With LAK on r2SCAN geometries, we obtain for a Ga atom (neighbours O at 1.80, 1.80 and 1.92 Å; nearest metal Ga at 2.80 Å; 1.65 Å from the defect) with the most spin in its sphere at an O vacancy with one H 3.6 Å away (charge 0; as H on metal; the missing O was bonded to 2 Ga and 1 Zn; the metals nearest to the vacant site are Ga at 1.6 Å, Ga at 1.8 Å, Zn at 2.1 Å, Ga at 3.2 Å and Ga at 3.3 Å) in amorphous Ga-Zn-O with Ga:Zn = 2:1 (remark: a learned potential made the glass; this form is never the stable one in HSE06) a net s spin on the atom (in its PAW sphere) of 0.056 electrons, a net p spin on the atom (in its PAW sphere) of 0.093 electrons and a net d spin on the atom (in its PAW sphere) of 0.014 electrons.
With RPBE//rev-vdW-DF2, we obtain for MoBr4 on the (110) surface of molybdenum precovered with 14.3 aluminum atoms per nm² (1.12 nm² cell) (remark: the same calculation in rev-vdW-DF2 missed its lab check on clean surfaces; it may split as it lands; an adsorbed state may be short-lived; the clean surface was searched harder than the layer) a change in adsorption energy from the clean surface (positive if weaker) of 2.03 eV.
With HSE06 hybrid DFT, we obtain for O interstitial near the amorphous Al2O3/amorphous SiO2 interface (5.6 Å into the amorphous SiO2 from interface 1, bonded to 1 O + 1 Si at charge +1, bonded to 2 Si at charge -2) (remark: one site in one model) a net spin moment (charge state -2) of 0.00 μB, a length of the O atom's shortest bond, to Si (charge state -2) of 1.617 Å and an intrinsic atomic orbital (IAO) charge of the O atom (charge state -2) of -0.93 e.
Calculations on the reaction Hf* + 4 F* + 2 Hdmae(g) → Hf vacancy + HfF2(dmae)2(g) + 2 HF(g) (dmae = 2-dimethylaminoethoxide) at a top Hf atom (originally bonded to 6 F) on HfF4(100) (1.52 nm² cell) with ωB97M-V//r2SCAN+rVV10 (remark: r2SCAN+rVV10 missed its lab check on which materials etch) yield an overall reaction energy per atom removed of 3.21 eV.
Calculations on the La_Al–C_Al pair in sapphire (alumina) (charge +2, spin 1/2, about C1 symmetry, nucleus: Al with 6 O at 1.84 to 1.97 Å, 3.75 Å from the atom with the most spin) with HSE06 hybrid DFT yield a net spin on the atom (in its Voronoi cell) of 0.014 electrons, a net s spin on the atom (in its PAW sphere) of 0.002 electrons, a net p spin on the atom (in its PAW sphere) of 0.008 electrons and a net d spin on the atom (in its PAW sphere) of 0.006 electrons.
Calculations on C on O's site near the interface of amorphous Al2O3 on amorphous In3GaZn2O8 (5.3 Å into the amorphous In3GaZn2O8 from interface 1) with HSE06 hybrid DFT (remark: one site in one model; shallow levels aren't counted; includes a wider rearrangement of the stack) yield a stable charge across the gap of amorphous In3GaZn2O8 of 6 e.
Calculations on Tc_Ti in rutile titanium dioxide (charge 0, spin 3/2, about D2h symmetry, nucleus: Tc with 6 O at 1.99 to 2.00 Å, part of the defect and with the most spin) with HSE06 hybrid DFT (remark: transition-metal guests' couplings missed their lab check; the orbital term is left out, and may be large) yield a principal ⁹⁹Tc hyperfine value (smallest in size) of -322 MHz, a principal ⁹⁹Tc hyperfine value (middle in size) of -330 MHz, a principal ⁹⁹Tc hyperfine value (largest in size) of -336 MHz and a core-polarization part of the isotropic ⁹⁹Tc hyperfine coupling of -77.5 MHz.
Calculations on the recoil ejection of O from the surface of fluorinated m-HfO2(-111) (18.3 F/nm²) (kick along the outward normal to the O atom, which has 4 O-Hf bonds to the surface and lies 2.94 Å below the highest atom, 1.31 nm² cell at 0 K, one trajectory after a recoil of 18.95 eV) with r2SCAN molecular dynamics yield a greatest force pulling the O back of 11.63 eV/Å, a rise of the O at the greatest force of 1.25 Å, an angle of its flight from the normal (as the O comes clear) of 56 degrees, a kinetic energy of its lateral motion (as the O comes clear) of 0.59 eV, a kinetic energy of the slab (as the O comes clear) of 3.33 eV and a largest displacement in the slab (as the O comes clear) of 1.33 Å.
With r2SCAN meta-GGA, we obtain for a free-standing 1.17 nm thick (01-11) film of Ta2N (space group P-3m1) (15 atomic layers, both faces Ta-terminated and cut 0.18 Å above the next N layer) (remark: not checked against measurements) an excess energy over the bulk crystal (0 K) of 0.279 eV/atom and an excess energy per nominal surface area (0 K) of 1.95 J/m².
Calculations on Mn_i in zinc-blende SiGe (space group F-43m, #216) (an ordered alloy, charge 0, spin 3/2, about C3v symmetry, nucleus: Mn with 4 Si at 2.43 to 2.53 Å and 6 Ge at 2.77 to 2.86 Å, part of the defect and with the most spin) with DD-PBE0 on HSE06 geometries (remark: transition-metal guests' couplings missed their lab check; the ground state is unsure; the orbital term is left out, and may be large) yield an isotropic ⁵⁵Mn hyperfine coupling a of -113 MHz and an axial ⁵⁵Mn hyperfine coupling b (A∥ = a + 2b) of 12.5 MHz.
Calculations on the band of the O-H stretch of weakly hydrogen-bonded OH bonded to In and Zn (one mode per cell) at the reacting site after the step O-H* + O-SiH2(NHtBu)* → (O)2SiH2* + tBuNH2 (earlier: SiH2(NHtBu)2 binds at O-H and loses NHtBu as tBuNH2) on amorphous InGaZnO4 surface carrying 6.9 × 10¹⁴ OH/cm² (1.2 nm² cell) with r2SCAN+rVV10 (remark: one small patch, and a learned potential made the glass; the product may have lower forms) yield a mean length of the stretching bonds of 0.967 Å, a Cartesian force constant between the bond's two atoms (along the bond) of 47.9 eV/Å² and a hydrogen-bond length from H to O of 2.27 Å.
Calculations on a free-standing [001] NW (diameter 1.28 nm) of titanium disilicide (space group Fddd, #70) (with a the shortest axis and c the longest, 78 atoms per repeat, as Ti26Si52, 300 K, current along the wire) with r2SCAN meta-GGA (remark: not checked against measurements; partly reconstructed from the ideal cut; magnetic here, unlike the bulk, perhaps spuriously; functionals differ widely on its moments) yield a ballistic conductance of 1.21 G₀, a ballistic conductance per cross-sectional area of 0.0733 ×10¹⁵ S/m², a ratio to the bulk's ballistic conductance per area of 0.137, a ratio to the bulk's conductivity (at the same constant relaxation time) of 0.0219 and a share of the ballistic conductance in the majority spin channel of 46 %.